Simulation summary

At the DFT (r2SCAN) level, Co8Ga7Ge5 (P3m1, #156) shows a compression modulus of 164 GPa.
According to r²SCANh, Zn7Be24GeTe32 (P-43m) has a magnetic moment of 0.00 μ_B/atom.